First-principles data

Calculations on 6-layer MoS2 in AbA BcB CaC BcB CaC BcB stacking (stacking notation starts at the bottom, capitals mark anions) with optB86b-vdW (remark: not checked against measurements) yield a lattice const. (fixed to the 1L value) of 3.161 Å, an electrostatic potential jump from the vacuum below to the vacuum above of -59.5 mV and a 2D sheet polarization normal to the plane (positive toward the top) of -0.527 pC/m. With rev-vdW-DF2, we obtain for a bilayer of H-WSTe (S-W-Te from the bottom) sliding from AbA BcB to AbA CaC stacking (sites lettered from the bottom, anions in capitals) (remark: not checked against measurements) a lattice const. (fixed to the 1L value) of 3.346 Å. Calculations on a parallel bilayer of GaSe-type AlSe on SnS2 sliding from AbC AbbA to AbC BccB stacking (sites lettered from the bottom, anions in capitals, strained to a common lattice) with optB86b-vdW (remark: not checked against measurements) yield a cell parameter a of 3.710 Å, a change in the electrostatic potential jump, upper minus lower vacuum of -20.1 mV and a half the magnitude of the change in 2D out-of-plane polarization on switching of 0.089 pC/m. With rev-vdW-DF2, we obtain for a 4-layer stack of GaSe in AbbA BaaB AbbA BaaB stacking (sites lettered from the bottom, anions in capitals) (remark: not checked against measurements) a lattice const. (fixed to the 1L value) of 3.783 Å, an electrostatic potential jump from the vacuum below to the vacuum above of 0.0 mV and a 2D sheet polarization normal to the plane (positive toward the top) of 0.000 pC/m. Calculations on a bilayer of GaSe-type GaInSe2 (Se-Ga-In-Se from the bottom) on SnSe2 sliding from AbC AbbA to AbC BccB stacking (atomic planes listed from the bottom, A/B/C for anions, layers strained to share one in-plane unit cell) with rev-vdW-DF2 (remark: not checked against measurements) yield a cell parameter a of 3.871 Å, a change in the electrostatic potential jump, upper minus lower vacuum of 12.4 mV and a half the magnitude of the change in 2D out-of-plane polarization on switching of 0.055 pC/m. Calculations on a bilayer of GaSe-type Ga2SSe (S-Ga-Ga-Se from the bottom) on H-MoTe2 sliding from AbA BaaB to AbA CbbC stacking (sites lettered from the bottom, anions in capitals, strained to a common lattice) with optB86b-vdW (remark: not checked against measurements) yield a cell parameter a of 3.596 Å, a change in the electrostatic potential jump, upper minus lower vacuum of 0.2 mV and a half the magnitude of the change in 2D out-of-plane polarization on switching of 0.001 pC/m. Calculations on single-layer Al2Se3 with an α-In2Se3-type structure (polar initial geometry, 4-coordinated metal lower and 6-coordinated metal upper, then relaxed) with LDA (remark: not checked against measurements; another form is lower than the polar one) yield a cell parameter a of 3.713 Å, a vertical distance between the topmost and bottommost atoms of 6.20 Å, a height of the middle anion above the metals' mean of 0.374 Å, a 2D sheet polarization normal to the plane (positive toward the top) of -16.05 pC/m and a voltage of the top-side vacuum with respect to the bottom-side vacuum of -1.813 V. With LDA, we obtain for PtSSe(S-Pt-Se)/ZrS2 on sliding AbC AbC → AbC BcA, PtSSe on top and its atoms listed from the bottom (atomic planes listed from the bottom, A/B/C for anions, layers strained to share one in-plane unit cell) (remark: not checked against measurements) a cell parameter a of 3.601 Å, a change in the electrostatic potential jump, upper minus lower vacuum of 163.1 mV, a half the magnitude of the change in 2D out-of-plane polarization on switching of 0.722 pC/m, a barrier to interlayer sliding from the AbC AbC stacking order of 55.33 meV per unit cell, an areal sliding energy barrier out of AbC AbC stacking of 4.926 meV Å⁻² and a sliding barrier relative to AbC BcA stacking of 3.28 meV per unit cell. With rev-vdW-DF2, we obtain for a parallel MoSi2N4 bilayer sliding from AbBcBbA BcCaCcB to AbBcBbA CaAbAaC stacking (under a normal load of 4 GPa, stacking sequence read from the bottom, uppercase = anion) (remark: not checked against measurements) a lattice const. (fixed to the 1L value) of 2.903 Å, a change in the electrostatic potential jump, upper minus lower vacuum of -510.2 mV, a half the magnitude of the change in 2D out-of-plane polarization on switching of 2.259 pC/m, a maximum interlayer shear stress of 1026 MPa, a single-layer 2D elastic constant C11 of 538.8 N/m and a single-layer 2D elastic constant C12 of 154.8 N/m. Calculations on MoSSe (S-Mo-Se upward) sliding atop MoSSe (Se-Mo-S upward) from AbA BcB to AbA CaC stacking (under a normal load of 1 GPa, stacking sequence read from the bottom, uppercase = anion) with r2SCAN+rVV10 (remark: not checked against measurements) yield a lattice const. (fixed to the 1L value) of 3.236 Å, an unsigned potential step across a free-standing MoSSe layer on this lattice of 0.741 V, a change in the electrostatic potential jump, upper minus lower vacuum of 163.4 mV, a half the magnitude of the change in 2D out-of-plane polarization on switching of 0.723 pC/m, a barrier to relative in-plane translation of the layers of 21.82 meV per unit cell and an interlayer sliding barrier per unit area of 2.406 meV Å⁻². With r²SCAN, we obtain for an α-In2Se3-type monolayer of In2SeTe2 (Te-In-Se-In-Te from the bottom) (relaxed from a polar start, fourfold metal below and sixfold above) (remark: not checked against measurements) a cell parameter a of 4.292 Å, a vertical distance between the topmost and bottommost atoms of 6.98 Å, a height of the middle anion above the metals' mean of 0.453 Å, a 2D sheet polarization normal to the plane (positive toward the top) of -9.68 pC/m and a voltage of the top-side vacuum with respect to the bottom-side vacuum of -1.093 V. Calculations on an antiparallel bilayer of GaSe-type InS on SnSe2 sliding from AbC AccA to AbC BaaB stacking (atomic planes listed from the bottom, A/B/C for anions, layers strained to share one in-plane unit cell) with optB86b-vdW (remark: not checked against measurements) yield a cell parameter a of 3.849 Å, a change in the electrostatic potential jump, upper minus lower vacuum of -49.2 mV and a half the magnitude of the change in 2D out-of-plane polarization on switching of 0.218 pC/m. With optB86b-vdW, we obtain for a parallel GaS bilayer along the AbbA BccB → AbbA CaaC sliding path (under a normal load of 8 GPa, stacking sequence read from the bottom, uppercase = anion) (remark: not checked against measurements) a lattice const. (fixed to the 1L value) of 3.592 Å, a change in the electrostatic potential jump, upper minus lower vacuum of 89.7 mV, a half the magnitude of the change in 2D out-of-plane polarization on switching of 0.397 pC/m, a maximum interlayer shear stress of 1578 MPa, a single-layer 2D elastic constant C11 of 86.4 N/m and a single-layer 2D elastic constant C12 of 20.1 N/m. With rev-vdW-DF2, we obtain for a bilayer of GaSe-type Ga2SSe (S-Ga-Ga-Se from the bottom) on HfS2 sliding from AbC AccA to AbC BaaB stacking (atomic planes listed from the bottom, A/B/C for anions, layers strained to share one in-plane unit cell) (remark: not checked against measurements) a cell parameter a of 3.654 Å, a change in the electrostatic potential jump, upper minus lower vacuum of -50.7 mV and a half the magnitude of the change in 2D out-of-plane polarization on switching of 0.224 pC/m. Calculations on a CuInP2S6-type monolayer of CuInP2Se6 (at -1% biaxial strain, relaxed from a polar start, dipole pointing up) with r2SCAN+rVV10 (remark: not checked against measurements) yield a cell parameter a of 6.351 Å, a vertical distance between the topmost and bottommost atoms of 3.52 Å, a 2D sheet polarization normal to the plane (positive toward the top) of 3.33 pC/m, a voltage of the top-side vacuum with respect to the bottom-side vacuum of 0.376 V and a mean 2D in-plane stress, positive in tension of -0.95 N/m. Calculations on a bilayer of WSSe (S-W-Se from the bottom) on WSSe (Se-W-S from the bottom) sliding from AbA BcB to AbA CaC stacking (under a vertical pressure of 2 GPa, sites lettered from the bottom, anions in capitals) with r2SCAN+rVV10 (remark: not checked against measurements) yield a lattice const. (fixed to the 1L value) of 3.237 Å, an unsigned potential step across a free-standing WSSe layer on this lattice of 0.716 V, a change in the electrostatic potential jump, upper minus lower vacuum of 190.1 mV, a half the magnitude of the change in 2D out-of-plane polarization on switching of 0.841 pC/m, a barrier to relative in-plane translation of the layers of 26.49 meV per unit cell and an interlayer sliding barrier per unit area of 2.920 meV Å⁻². Calculations on a bilayer of GaSe-type Ga2SeTe (Se-Ga-Ga-Te from the bottom) on ZrSe2 sliding from AbC AbbA to AbC BccB stacking (atomic planes listed from the bottom, A/B/C for anions, layers strained to share one in-plane unit cell) with optB86b-vdW (remark: not checked against measurements) yield a cell parameter a of 3.848 Å. With r2SCAN+rVV10, we obtain for a bilayer of PtSSe (Se-Pt-S from the bottom) on PtSSe (S-Pt-Se from the bottom) sliding from AbC AbC to AbC BcA stacking (sites lettered from the bottom, anions in capitals) (remark: not checked against measurements) a lattice const. (fixed to the 1L value) of 3.607 Å, an unsigned potential step across a free-standing PtSSe layer on this lattice of 0.737 V, an interlayer binding energy in AbC AbC stacking of 18.20 meV Å⁻², a barrier to interlayer sliding from the AbC AbC stacking order of 16.67 meV per unit cell, an areal sliding energy barrier out of AbC AbC stacking of 1.480 meV Å⁻² and a sliding barrier relative to AbC BcA stacking of 16.21 meV per unit cell.